According to a symmetry test for polarity (on r2SCAN's structure), GaZn2AgSe4 in I-42m, #121 has an ideal switching field of 0 MV/cm.
According to a switching path (energies and Berry phases in r2SCAN+rVV10), GaLa3O6 in Cmc21, #36 has an ideal switching field of 172.6 MV/cm.